Calculated properties

Q: What does the study of a defect (r²SCAN, against HSE06's band edges) give for interstitial C in Hf3GeO8 (I-42m)?
A: The defect's formation energy in mid-gap, under the growth that favours it is 4.98 eV and the interstitial's formation energy in mid-gap, from its element is 4.98 eV.

Q: What does r2SCAN give for Mn4RbS8 (R-3m)?
A: The energy of formation is -0.9 eV per atom.

Q: What does r2SCAN give for CrGe16P32Zn15 (I-4)?
A: The density is 4.14 g/cm³, the energy above competing phases is 18 meV/atom and the cohesive energy is 3.33 eV/atom.

Task: estimate the r2SCAN result for BiO2 (C2/c).
Answer: depth of the self-trapped hole's level 0.67 eV and hole self-trapping energy 0.17 eV

Task: estimate the r2SCAN result for a neutral platinum vacancy in MnPt6W (P4/mmm).
Answer: change of the net moment by a vacancy 0.00 μB

Q: What does r2SCAN give for AuCsSe2 (P4/mbm)?
A: The volume is 33 Å³ per atom.

Q: What does r2SCAN give for the (001) facet of B2C2Ca (I4/mcm) (remark: may be polar)?
A: The surface energy is 1.9 J/m².

Task: estimate the HSE06 result for CuO40S7Ti8 (P1).
Answer: computed band gap 1.8 eV

Task: estimate the r²SCAN+rVV10 result for the (100) surface of TiGeO4 (Cmmm).
Answer: semilocal electron affinity 6.10 eV and semilocal ionisation energy 7.82 eV

Q: What does r2SCAN give for As12Ge8P4WZn7 (P1)?
A: The bulk modulus is 73 GPa.

Task: estimate the r2SCAN result for Zr7AlC8 (Fm-3m) (no spin).
Answer: density 6.19 g/cm³, cohesive energy 7.26 eV/atom and states at Fermi level 0.257 per eV per atom

Q: What does r2SCAN give for a neutral manganese vacancy in Ga4Mn (Im-3m)?
A: The change of the net moment by a vacancy is 3.95 μB.